First-principles data

[DFT-PBEsol] triclinic Au3 Cu3 In2 Pd3 Sn1 (P1̄): mean distance from Sn to its 12 nearest neighbours = 2.814 Å
[DFT-r2SCAN] monoclinic As1 Ca2 Sn3 (Cm): mean distance from Sn to its 12 nearest neighbours = 3.408 Å, mean distance from As to its 12 nearest neighbours = 3.441 Å
[DFT-PBEsol] orthorhombic Ga2 Mn6 Si3 Sn1 (Cmmm): mean distance from Sn to its 12 nearest neighbours = 2.733 Å
[DFT-r2SCAN] orthorhombic Cu2 In1 Pd4 Sn1 (Cmmm): mean distance from Sn to its 12 nearest neighbours = 2.788 Å